Calculated properties

hafnium(IV) silicate in Pmc2_1, orthorhombic by DFT-PBE -> density 4.351 g/cm^3, mean nearest-neighbor separation 1.754 Å, lattice parameter a 5.952 Å, lattice constant b 8.282 Å, unit-cell parameter c 4.190 Å, mean bond length between the Hf site and its 4 nearest neighbours 2.020 Å [measured: HfSiO4 (zircon type (hafnon), I41/amd): density 6.97 g/cm³ (synthetic)]
CuCo in P-3m1, trigonal by DFT-PBE -> density 8.906 g/cm^3, mean nearest-neighbor separation 2.466 Å, lattice parameter a 2.515 Å, unit-cell parameter c 16.67 Å
NbSiC2 in P-4m2, tetragonal by DFT-PBE -> density 4.817 g/cm^3, mean nearest-neighbor separation 1.976 Å, lattice parameter a 3.220 Å, unit-cell parameter c 4.820 Å, mean bond length between the Nb site and its 4 nearest neighbours 2.090 Å
cupric chromite in Imma, orthorhombic by DFT-PBE -> density 5.315 g/cm^3, mean nearest-neighbor separation 1.984 Å, lattice parameter a 5.977 Å, lattice constant b 5.977 Å, unit-cell parameter c 8.100 Å, mean bond length between the Cu site and its 4 nearest neighbours 1.995 Å [measured: CuCr2O4 (phase not stated): density 5.4 g/cm³ (tetragonal crystals)]
SnAg4Mg in F-43m, cubic by DFT-PBE -> density 7.878 g/cm^3, mean nearest-neighbor separation 2.931 Å, lattice parameter a 7.854 Å, mean bond length between the Ag site and its 6 nearest neighbours 2.777 Å
Ge7C in Amm2, orthorhombic by DFT (r2SCAN) -> density 5.405 g/cm^3, mean nearest-neighbor separation 2.241 Å, lattice parameter a 3.834 Å, lattice constant b 7.668 Å, unit-cell parameter c 10.88 Å, mean bond length between the C site and its 4 nearest neighbours 2.164 Å
Sn2AuRh in P-3m1, trigonal by DFT-PBE -> density 10.48 g/cm^3, mean nearest-neighbor separation 2.737 Å, lattice parameter a 4.206 Å, unit-cell parameter c 5.560 Å, mean bond length between the Rh site and its 8 nearest neighbours 2.737 Å
GaSc2InN4 in P4/mmm by DFT-PBEsol -> density 6.094 g/cm^3, mean nearest-neighbor separation 2.233 Å, lattice parameter a 4.466 Å, unit-cell parameter c 4.516 Å, mean bond length between the Ga site and its 6 nearest neighbours 2.241 Å
FeGaO3 in Pm-3m, cubic by DFT-PBEsol -> density 5.801 g/cm^3, mean nearest-neighbor separation 1.990 Å, lattice parameter a 3.676 Å, mean bond length between the Ga site and its 12 nearest neighbours 2.600 Å [measured: FeGaO3 (Pna21): density 5330 kg/m³, or 5.33 g/cm³]
Mg2BiCl in R3m by DFT-PBE -> density 4.372 g/cm^3, mean nearest-neighbor separation 2.667 Å, lattice parameter a 4.912 Å, unit-cell parameter c 15.98 Å, mean bond length between the Mg site and its 4 nearest neighbours 2.821 Å
BiCsO3 in Pm-3m, cubic, -0.8% [001] uniaxial strain by DFT-PBEsol -> density 7.957 g/cm^3, mean nearest-neighbor separation 2.342 Å, shortest Bi–X distance (X in the first shell) 2.153 Å, largest Bi–ligand distance in the first coordination shell 2.173 Å, ⟨ε_⊥⟩ 0.123 %
ZnCuLa in Imm2, orthorhombic by DFT-PBE -> density 6.898 g/cm^3, mean nearest-neighbor separation 2.782 Å, lattice parameter a 4.555 Å, lattice constant b 7.367 Å, unit-cell parameter c 7.684 Å, mean bond length between the La site and its 14 nearest neighbours 3.284 Å
NiCdCl4 in I-4, tetragonal by DFT-PBEsol -> density 3.268 g/cm^3, mean nearest-neighbor separation 2.262 Å, lattice parameter a 6.303 Å, unit-cell parameter c 8.005 Å, mean bond length between the Ni site and its 4 nearest neighbours 2.219 Å
NaCl-type hafnium monoboride by DFT-PBEsol -> density 11.43 g/cm^3, mean nearest-neighbor separation 2.396 Å, lattice parameter a 4.791 Å, mean bond length between the B site and its 6 nearest neighbours 2.396 Å [measured: density 12.8 g/cm³ (cubic, theoretical density), a = 4.62 Å (NaCl type (B1), phase has wide homogeneity range, X-ray diffraction)]
SrBeTiPb2 in P4/nmm, +1.5% biaxial strain in the (001) plane by DFT-PBE -> density 7.378 g/cm^3, mean nearest-neighbor separation 2.873 Å, largest Pb–ligand distance in the first coordination shell 2.742 Å
ordered Mg0.5Hg0.5Se in P3m1, trigonal by DFT (LDA) -> density 5.930 g/cm^3, mean nearest-neighbor separation 2.576 Å, lattice parameter a 4.250 Å, unit-cell parameter c 6.852 Å, mean bond length between the Hg site and its 4 nearest neighbours 2.627 Å